Within PW91, the Vac_Sn^0 defect in a sheet of SnO (tin monoxide) (36-atom cell) (remark: doubtful) is found to have a workfunction of 4.91 eV.